Task: estimate the DFT-LDA result for a freestanding sheet of In2S2Se.
Answer: ionization energy 6.7 eV

Q: What does AM05 give for a (100)-oriented surface of TlRb2Br3 [Immm, #71] (9.5 Å thick layer)?
A: The ionization energy is 4.8 eV.

Q: What does HISS give for a (010)-oriented surface of Mg2GeO4 (magnesium orthogermanate) [Pbam, #55] (9.0 Å thick layer)?
A: The ionization energy is 8.3 eV.

Q: What does DFT (PBEsol) give for the (100) surface of CdZn3O4 [I-42m] (11.7 Å film)?
A: The ionization energy is 6.4 eV.

Q: What does HSE06 hybrid DFT give for a freestanding sheet of SnMgGe2O6 [R3, #146] (1 layer thick) (remark: doubtful)?
A: The ionization energy is 6.5 eV.

Q: What does PBEsol+D3 give for a (100)-oriented surface of SnCs2Cl3Br [I4mm, #107] (13.7 Å thick layer)?
A: The ionization energy is 4.3 eV.

Task: estimate the HSE06+D3 result for a freestanding sheet of Hf3S4Se2 [P31m, #157] (1 layer thick).
Answer: ionization energy 6.6 eV

Task: estimate the r2SCAN+SOC result for the (101) surface of BaAlSiF [P4/nmm] (11.5 Å film).
Answer: ionization energy 3.8 eV

Q: What does DFT (PBEsol) give for a (010)-oriented surface of Li3Cs2Br5 [C2/m, #12] (8.7 Å thick layer)?
A: The ionization energy is 6.1 eV.

Q: What does HSE06+D3(BJ) give for a freestanding sheet of ScTaO4 (scandium tantalate) [P2/m, #10] (number of layers: 3)?
A: The ionization energy is 9.1 eV.

Task: estimate the r2SCAN meta-GGA result for a (100)-oriented surface of CdBeSe2 [Pmn21, #31] (5.8 Å thick layer).
Answer: ionization energy 6.2 eV

Task: estimate the r2SCAN meta-GGA result for a (010)-oriented surface of PbSbO2I [P21/m, #11] (10.6 Å thick layer).
Answer: ionization energy 5.6 eV

Task: estimate the r2SCAN meta-GGA result for the point defect Cl_Br (next to 3 Mn) in a sheet of Mn2PbBr6 (substituted fraction x = 1/18).
Answer: ionization energy 6.7 eV

Task: estimate the HSE06@PBE result for a freestanding sheet of GaIn3Se4 [Pm, #6] (1 layer thick) (remark: doubtful).
Answer: ionization energy 6.4 eV

Q: What does DFT-LDA give for a (010)-oriented surface of Ag2CaGeF8 [Cmmm, #65] (3.8 Å thick layer)?
A: The ionization energy is 6.7 eV.

Task: estimate the DFT (PBEsol) result for a (11-20)-oriented surface of Pb2STe [R3m, #160] (8.5 Å thick layer).
Answer: ionization energy 4.7 eV